1. the gas-phase ion-pair formation e⁻ + GeFI3 → GeFI2⁺ + I⁻ + e⁻: CCSD(T)//ωB97X-D3(BJ) (remark: not checked against measurements) thermochemical threshold energy at 0 K 7.46 eV
2. wurtzite AlN with Mg on 12.5% of the cation sites and Mo on 4.17% of the cation sites, stress-free, one quasi-random Al40Mg6Mo2N48 cell: r2SCAN+rVV10 (remark: the same calculation in HSE06 missed its lab check) calculated band gap (counting any defect levels) 1.08 eV
3. a-InGaZnO (In:Ga:Zn = 1:4:1), Ga atom (neighbours O at 1.87, 1.88, 1.90, 2.01 and 2.21 Å; nearest metal Ga at 3.08 Å; 4.47 Å from the defect) at an O vacancy (charge +1; the missing O was bonded to 1 In and 2 Ga; nearest metals Ga at 1.8 Å, Ga at 2.0 Å, In at 3.1 Å, Ga at 3.2 Å and Zn at 3.3 Å): LAK on r2SCAN geometries (remark: not checked against measurements; a learned potential made the glass; the isotropic part lacks core polarization; this form is never the stable one in HSE06) isotropic ⁶⁹Ga hyperfine coupling 77.6 MHz, principal ⁶⁹Ga hyperfine value (smallest in size) 75.3 MHz, principal ⁶⁹Ga hyperfine value (middle in size) 75.9 MHz, principal ⁶⁹Ga hyperfine value (largest in size) 81.5 MHz
4. amorphous In-Ga-Zn oxide (In:Ga:Zn = 1:1:4), Zn atom (neighbours O at 1.95, 2.10, 2.15, 2.16 and 2.19 Å; nearest metal Zn at 2.67 Å; 4.4 Å from the defect) at interstitial H (charge 0; as H on metal; nearest metals Zn at 1.7 Å, Zn at 1.7 Å, Zn at 3.3 Å, Ga at 3.4 Å and In at 3.5 Å): DFT-r2SCAN (remark: a learned potential made the glass; the structure isn't a minimum in HSE06; this form is never the stable one in HSE06) net s spin on the atom (in its PAW sphere) -0.003 electrons, net p spin on the atom (in its PAW sphere) -0.002 electrons, net d spin on the atom (in its PAW sphere) 0.009 electrons
5. InGaZnO4 (P2/m), vacancy of In, with its cations ordered, on the In site with 6 O neighbours at a mean 2.19 Å, net spin 1 μB at charge 0 and 2 μB at charge -1, in a metastable form at charge 0: DFT-HSE06 (remark: may be a broken-symmetry spin state; one charge is never the lowest (negative U); other motions may carry the capture; the carrier changes its orbital on the way; from an extrapolated curve; such barriers missed their lab check, and real ones can be far lower) Marcus capture barrier (electron capture at charge 0) 0.31 eV
6. ZnEt2 adsorbed on a free monolayer of WS2, coverage 0.72 per nm², intact: r2SCAN+rVV10 (remark: not checked against measurements) adsorption energy (negative if bound) -0.50 eV
7. amorphous In-Ga-Zn oxide (In:Ga:Zn = 1:1:2), In atom (bonded to 5 O; to 6 O without the defect; 2.34 Å from the defect) at an O vacancy (charge 0; the missing O was bonded to 2 In and 2 Zn; nearest metals Zn at 1.7 Å, In at 1.7 Å, In at 2.3 Å, Zn at 3.0 Å and Ga at 3.5 Å): HSE06 on r2SCAN geometries (remark: such values missed their lab check, which had only other elements; a learned potential made the glass; the structure isn't a minimum in HSE06) quadrupole coupling C_Q of ¹¹⁵In -247 MHz
8. gas-phase dissociation SnH3(NEt2) → SnH2(NEt2) + H: PBE0-D3(BJ)//ωB97X-D3(BJ) (remark: not checked against measurements) bond dissociation energy at 0 K 2.85 eV
9. elementary step Al(CH2CHCH2)Cl2* → AlCl2* + CH2CHCH2* on NiAl(110) with mixed Al/Ni termination: RPBE//rev-vdW-DF2 (remark: this method puts whole depositions too far uphill) reaction energy (each species adsorbed separately) 0.16 eV
10. gas-phase dissociative electron attachment e⁻ + InMe(O2CH) → InMe + O2CH⁻: r2SCAN-D4//ωB97X-D3(BJ) (remark: not checked against measurements) thermochemical threshold energy at 0 K -0.26 eV
11. amorphous Si3N4, surface groups: 4.3 NH2/nm² + 4.3 NH/nm², reaction N-H* + Zr(NMe2)4 → N-Zr(NMe2)3* + HNMe2 (Zr(NMe2)4 = tetrakis(dimethylamido)zirconium), 1.16 nm² cell, gas at 10 Pa: transition-state theory on ωB97M-V//r2SCAN+rVV10 (remark: r2SCAN+rVV10 missed its lab check on sticking probabilities; crowded by its periodic images; includes a surface proton's move; its edge-sharing tetrahedra may be unusually reactive; one patch of a glass that a learned potential made; the slab has a lower form) log10 of the reverse rate constant in s⁻¹ (250 °C) 12.3
12. perovskite-type SrTiO3 in which zirconium replaces 1 of the titanium atoms in 4 formula units, (111) film clamped to the lattice of SrRuO3, space group P1: r2SCAN+rVV10 (remark: not checked against measurements; for one orientation of the dopants) share of O in the valence band edge 0.97, share of Ti in the conduction band edge 0.95